1. gaseous (1,3-cyclohexadiene)(methylcyclopentadienyl)iridium (Ir(MeCp)(chd)), C atom (bonded to 3 C and Ir), isolated molecule: HSE06 ΔSCF on r2SCAN+rVV10 geometries (remark: its lab check passed, but lacked some of these elements) C 1s XPS binding energy on the vacuum scale with single-line experimental calibration 290.52 eV, carbon 1s core-electron binding energy shift (ΔCEBE) from C bonded to 4 H in gaseous CH4 -0.33 eV
2. α-cristobalite SiO2(101) with 4.9 single silanols per nm², C atom (in C10H10ClHf; bonded to H, 2 C and Hf; one of 10 alike) of the adsorbed product of the step O-H* + HfCp2Cl2 → O-Hf(C5H5)2Cl* + HCl, coverage 0.61 per nm²: r2SCAN ΔSCF on r2SCAN+rVV10 geometries (remark: its lab check passed, but had no case like this; the product may have lower forms) C 1s binding energy (referenced to the vacuum level of the adsorbate-free surface, calibrated to one measured line) 290.57 eV
3. bare (100)-oriented silicon surface with asymmetric dimers in a primitive (2×2) pattern, C atom (bonded to 3 H and N; one of 8 alike) of intact adsorbed Ti(NMe2)4, coverage 0.85 per nm²: r2SCAN ΔSCF on r2SCAN+rVV10 geometries (remark: its lab check passed, but had no case like this; partly dissociated, with a bond stretched by over 18%) C 1s binding energy (referenced to the vacuum level of the adsorbate-free surface, calibrated to one measured line) 290.70 eV
4. 0.5 ML O(3-fold hollow)/Mo(110)-(2×1), C atom (in C2H6Ga; bonded to 3 H and Ga; one of 2 alike) of reacted GaMe3 (split into C2H6Ga (on O) and CH3 (on Mo)), coverage 0.89 per nm²: r2SCAN ΔSCF on r2SCAN+rVV10 geometries (remark: its lab check passed, but had no case like this; other products may be lower) C 1s XPS peak position on a Fermi-referenced binding-energy scale calibrated with one measured line 283.91 eV
5. (-111)-oriented monoclinic HfO2 after surface hydroxylation (2.3 × 10¹⁴ terminal and 2.3 × 10¹⁴ bridging OH groups/cm²), C atom (bonded to O and 2 C, and to O of the surface) of intact adsorbed hexafluoroacetylacetone (enol), coverage 0.76 per nm²: PBEsol ΔSCF on r2SCAN+rVV10 geometries (remark: its lab check passed, but had no case like this; at best metastable, as a reacted form is lower; a bond of the surface opens) C 1s binding energy (referenced to the vacuum level of the adsorbate-free surface, calibrated to one measured line) 294.01 eV
6. amorphous Al2O3 with 7.2 OH per nm², C atom (bonded to H and 2 C) of intact adsorbed hexafluoroacetylacetone (enol), coverage 0.90 per nm²: HSE06 ΔSCF on r2SCAN+rVV10 geometries (remark: its lab check passed, but had no case like this; one small patch, and a learned potential made the glass; the surface is metastable, as it has a lower form; less sure, as electrons probably drifted into a level that the hole pulls down) C 1s binding energy (referenced to the vacuum level of the adsorbate-free surface, calibrated to one measured line) 290.63 eV
7. bare NiAl(110), C atom (bonded to O and 2 C, and to Ni of the surface) of intact adsorbed acetone, coverage 1.08 per nm²: RPBE ΔSCF on r2SCAN+rVV10 geometries (remark: its lab check passed, but had no case like this) C 1s XPS peak position on a Fermi-referenced binding-energy scale calibrated with one measured line 284.87 eV
8. pristine C54 TiSi2(001), C atom (bonded to H and 3 F) of intact adsorbed CHF3, coverage 0.64 per nm²: PBEsol ΔSCF on r2SCAN+rVV10 geometries (remark: its lab check passed, but had no case like this; the thin slab distorts; the surface is metastable, as it has a lower form) C 1s XPS peak position on a Fermi-referenced binding-energy scale calibrated with one measured line 292.29 eV